DFT results

Within rev-vdW-DF2, the splitting of adsorbed NH into hydrogen and nitrogen adatoms on the nickel-terminated (100) face of delta-phase Ni₂Si (axes chosen so that b < a < c) is found to have a N-H distance in the transition state (breaking bond) of 1.64 Å, a magnitude of the transition state's imaginary frequency (rigid slab) of 942 cm-1, a net Bader charge on the adsorbate in the transition state of -1.30 e and a zero-point correction to the forward barrier of -0.17 eV.
Within DLPNO-CCSD(T)/CBS//B3LYP-D4 plus ωB97M-V/SMD solvation, the aqueous reaction HCl + Sc(OH)2(OSc(OH)2(H2O))(H2O) → ScCl(OH)2(H2O) + Sc(OH)3(H2O) (undissociated molecules at 1 mol/L in pure water, no explicit solvent) (remark: checked against only a few measurements) is found to have a Gibbs energy of reaction at 25 °C of -35.0 kJ/mol.
Within HISS, substitutional mercury (Hg(Ge)) in germanium (net spin moment: 2 μB for charge 0, 1 μB for charge -1) (remark: the spin is unsure; such values missed their lab check) is found to have a relaxation energy (charge 0, from the geometry of charge -1) of 0.06 eV, a Huang Rhys factor (charge 0, from the geometry of charge -1) of 6.9, an effective phonon energy (charge 0, along the 0/-1 configuration coordinate) of 9 meV, a relaxation energy (charge -1, from the geometry of charge 0) of 0.08 eV, a Huang Rhys factor (charge -1, from the geometry of charge 0) of 5.7 and an effective phonon energy (charge -1, along the 0/-1 configuration coordinate) of 14 meV.
Within scalar-relativistic r2SCAN, an isolated Al⁰–Ir⁰ atom pair (for the lowest state found, signed by the polarity of the iridium end) is found to have a dipole moment (2 Å apart) of -0.33 D.
Within HSE06-D3(BJ)//r2SCAN+rVV10, the reaction Ru(tmm)(CO)3 → Ru(tmm)(CO)2* + CO (Ru(tmm)(CO)3 = tricarbonyl(trimethylenemethane)ruthenium) at a full inhibitor layer of trimethoxy(propyl)silane (bound by Si(nPr)(OMe)3 + H* → SiC5H13O2* + CH4O; 2.0 per nm²), less one molecule per cell, on native oxide of tungsten, modeled as amorphous WO₃ with 4.1 OH per nm² (in-plane cell area 1.46 nm²) (remark: not checked against measurements; one patch of a glass that a learned potential made) is found to have a reaction energy (from the separated reactants to the separated products) of 1.06 eV.
the gas-phase reaction Al(N(CH3)2)2(EtCp) → Al(cyclo[C(CHCH3)CHCHCHCH])(N(CH3)2) + HN(CH3)2 was studied in rev-vdW-DF2//PBE0-D3(BJ) (remark: not checked against measurements), where its reaction enthalpy at 298 K equals 208.4 kJ/mol.
Within rev-vdW-DF2, Ru(0001) with adsorbed CH₃CNHCH₃ is found to have a net Bader charge on the adsorbate of -0.26 e, a work function change on adsorption (one adsorbate per 1.02 nm²) of -0.93 eV and a highest harmonic wavenumber of the adsorbate of 3272 cm-1.
polar orthorhombic (Pca21) Hf0.5Zr0.5O2 with Y on 6.25% of the cation sites and compensating vacancies on 1.56% of the O sites ((111) film at +1% biaxial strain, one quasi-random Hf15Zr15Y2O63 cell, uniform polarization reversal with oxygen crossing the cation planes, through Pbcm) was studied in DFT-r2SCAN (remark: not checked against measurements), where its switching barrier equals 164.2 meV per formula unit, its energy of the reversed state relative to the start, with the dopants left in place equals 0.5 meV per formula unit and its spontaneous polarization (half the charge switched along c) equals 69.1 μC/cm².
Ba_Al at the 180° (101̄0) domain wall in wurtzite AlN (IDB* zigzag wall, q = -1, 93 Å² of wall per defect) was studied in LDA on r2SCAN+rVV10 geometries (remark: not checked against measurements; uncorrected for its images' field, which can attract the wall), where its size of its energy difference between the two domains equals 0.000 eV.
Within a collision-limit estimate on PBE0-D3(BJ) with Lindemann falloff, the gas-phase reaction Rh(acac)(cod) → Rh(cod) + acac (acac: acetylacetonate, cod: 1,5-cyclooctadiene) (remark: not checked against measurements) is found to have a log10 of an upper bound on the rate constant in s⁻¹ (300 °C, in 100 Pa of N2) of -15.7.
Within r2SCAN-D4/SMD//B3LYP-D4, the aqueous oxidation of the Ge-H bond of Ge(GeH3)F2-H (a cluster model of germanium) by H2O2 (3 further explicit waters, etchant at 1 mol/L, multistep oxidation) (remark: this method missed its lab check; the change with temperature is unreliable; ωB97M-V's barriers for Ge and SiGe are far above those from measured etch rates) is found to have a log10 of the Eyring rate per bond in s⁻¹ (80 °C, 1 mol/L of etchant) of -1.7.
Within ωB97M-V//ωB97X-D3(BJ), the gas-phase dissociation AlF3(NCMe)⁺ → AlF2(NCMe)⁺ + F (NCMe: acetonitrile) (remark: not checked against measurements; unsure, as CCSD(T) disagrees) is found to have a dissociation energy at 0 K of 0.89 eV.
the gas-phase silylation Cu(P(CH3)3)Cp + SiH4 → Cu(P(CH3)3)(SiH3) + CpH was studied in ωB97M-V//ωB97X-D3(BJ) (remark: not checked against measurements), where its reaction enthalpy at 298 K equals 82.0 kJ/mol, its Gibbs energy of reaction at 100 °C and 1 bar equals 71.2 kJ/mol, its Gibbs energy of reaction at 200 °C and 1 bar equals 68.3 kJ/mol, its Gibbs energy of reaction at 300 °C and 1 bar equals 65.5 kJ/mol and its Gibbs energy of reaction at 400 °C and 1 bar equals 62.8 kJ/mol.
the gas-phase dissociation TaCl4(dmae) → TaCl4 + dmae (dmae: 2-dimethylaminoethoxo) was studied in B2GP-PLYP-D3(BJ)//ωB97X-D3(BJ) (remark: not checked against measurements), where its bond dissociation energy at 0 K equals 5.32 eV.
Within LAK + Boltzmann transport with a constant mean free path, Mg₃Pd in P6₃/mmc, no. 194 (crystal structure from r2SCAN) (remark: the same calculation in r2SCAN missed its lab check; a component's sign depends on the scattering that is assumed) is found to have an ordinary weak-field Hall coefficient at 295 K (negative if electron-like) (field along a) of -0.085 ×10⁻¹⁰ m³/C, an ordinary weak-field Hall coefficient at 295 K (negative if electron-like) (field along c) of 0.580 ×10⁻¹⁰ m³/C and an ordinary weak-field Hall coefficient at 295 K (negative if electron-like) (averaged over directions) of 0.137 ×10⁻¹⁰ m³/C.
A vacancy of La next to a vacancy of O in hexagonal La2O3 in P-3m1 (charge -2, spin 1/2, on the O site with 4 La at a mean 2.39 Å, about Cs symmetry, nucleus: O with 6 La at 2.65 to 2.88 Å, 5.11 Å from the atom with the most spin) was studied in DD-PBE0 on HSE06 geometries, where its isotropic ¹⁷O hyperfine coupling a equals -3.24 MHz, its axial ¹⁷O hyperfine coupling b (A∥ = a + 2b) equals -1.31 MHz, its quadrupole coupling eQVzz/h of ¹⁷O equals 0.84 MHz and its net spin on the atom (in its Voronoi cell) equals 0.034 electrons.